DFT results

compound, system, functional, remark, "energy difference from the polar Pca2_1 film, E − E_film(Pca2_1) [meV per formula unit]"
"orthorhombic antipolar HfO2 (space group No. 61, Pbca) containing magnesium on 6.25% of its cation sites and charge-balancing oxygen vacancies on 3.12% of its O sites", "ε_xx = ε_yy = 0% referred to the polar phase's (111) plane, this phase's own lowest-energy orientation, one SQS realization, Hf30Mg2O62", r2SCAN meta-GGA, not checked against measurements, -7.7